## Gd2S3-type scandia
Hartree-Fock results
remark: doubtful: it includes the strain energy of another functional's geometry
structural energy difference relative to the Pbca form: 200.9 meV per atom